At the rVV10 level, XeC2O4F2 in C2/m, No. 12 (under 0.5 GPa pressure) (remark: doubtful) shows a hole effective mass mh* harmonically averaged over directions of 4.330 m0.
According to r2SCAN+rVV10, C2N4O4S3 in C2/c (at 3 GPa) has a hole effective mass mh* harmonically averaged over directions of 2.127 m0.
According to DFT (r2SCAN), LiBa4Ta3O12 in Im-3m, No. 229 (remark: doubtful) has a hole effective mass mh* harmonically averaged over directions of 1.710 m0.
At the DFT (PBEsol) level, NaInGeS4 in I-4, No. 82 shows a hole effective mass mh* harmonically averaged over directions of 0.961 m0.
At the PBEsol+D3(BJ) level, BaHSI in P6_3mc, No. 186 (remark: doubtful) shows a hole effective mass mh* harmonically averaged over directions of 2.658 m0.
At the SCAN+rVV10 level, In3Al5PAs7 in Pm, No. 6 shows a hole effective mass mh* harmonically averaged over directions of 0.220 m0 and a median optical transition energy E_med of 4.455 eV.
According to TASK, La2WO6 in Pmn21 (-1.5% biaxial strain in the (001) plane) (remark: doubtful) has a hole effective mass mh* harmonically averaged over directions of 2.610 m0.
According to DFT (r2SCAN), Al2TeSe2 in P1, No. 1 (keeping the Ga2TeSe2 lattice) (remark: doubtful) has a hole effective mass mh* harmonically averaged over directions of 0.626 m0.
At the DFT (r2SCAN) level, KAgTlAlS4 in I-4 shows a hole effective mass mh* harmonically averaged over directions of 1.203 m0.
At the TASK level, ScBr2I in C2/m, No. 12 (-1.2% (001) biaxial strain) (remark: doubtful) shows a hole effective mass mh* harmonically averaged over directions of 0.969 m0.
At the DFT (PBEsol) level, KRb5Au2Br4 in C2/m, No. 12 (remark: doubtful) shows a hole effective mass mh* harmonically averaged over directions of 2.457 m0.
According to BLYP+D3(BJ), Cd6S5Se in R3m, No. 160 (under 0.5 GPa pressure) has a hole effective mass mh* harmonically averaged over directions of 0.377 m0.
At the r2SCAN+rVV10 level, Ge2ZrF8 in C2/m, No. 12 (+1% [010] uniaxial strain) (remark: doubtful) shows a hole effective mass mh* harmonically averaged over directions of 1.565 m0.
At the rev-vdW-DF2 level, AlGaS2Se in Cmc2_1, No. 36 (-0.8% (010) biaxial strain) shows a hole effective mass mh* harmonically averaged over directions of 0.823 m0, a strain energy per atom of 1.424 meV/atom and a half-trace of the in-plane stress tensor (compression negative) of -1.290 GPa.
At the PBEsol+SOC level, La2CoAlO6 in R-3 shows a hole effective mass mh* harmonically averaged over directions of 3.437 m0.
According to DFT-LDA, SnGe2SiO8 in Cmmm, No. 65 (+1.6% [010] uniaxial strain) has a hole effective mass mh* harmonically averaged over directions of 1.424 m0.
According to DFT (r2SCAN), BAlN2 in Pca2_1, No. 29 (-3% (001) biaxial strain) has a hole effective mass mh* harmonically averaged over directions of 0.740 m0, a strain energy per atom of 30.95 meV/atom and a half-trace of the in-plane stress tensor (compression negative) of -21.68 GPa.
At the rev-vdW-DF2 level, zinc monoselenide in R-3m, No. 166 shows a hole effective mass mh* harmonically averaged over directions of 0.530 m0. When ZnSe (phase not stated) is measured, the hole mass is 0.6 m_e (300 K, zincblende and wurtzite not distinguished).
According to DFT-LDA, C10H8Br2F2N2Pd in P-1, No. 2 (remark: doubtful) has a hole effective mass mh* harmonically averaged over directions of 3.427 m0.
According to DFT (r2SCAN), cadmium carbodiimide in I-42d, No. 122 has a hole effective mass mh* harmonically averaged over directions of 1.699 m0.
According to DFT (PBEsol), ordered Mg0.5Cd0.5Se in P-4m2, No. 115 (keeping the MgCdS2 lattice) has a hole effective mass mh* harmonically averaged over directions of 0.367 m0.
According to DFT (r2SCAN), In4Ga3AlAs8 in P-4m2, No. 115 has a hole effective mass mh* harmonically averaged over directions of 0.088 m0 and a median optical transition energy E_med of 4.137 eV.
At the DFT (r2SCAN) level, Ga5InN6 in P2/m, No. 10 (remark: doubtful) shows a hole effective mass mh* harmonically averaged over directions of 0.795 m0.
At the DFT (r2SCAN) level, GaAl3BAs5 in R3m, No. 160 (ordering with R3m symmetry, 21% of pairs unlike) shows a hole effective mass mh* harmonically averaged over directions of 0.209 m0 and a relative energy vs. the R3m ordering with 14% heteroatomic pairs of 5.703 meV/atom.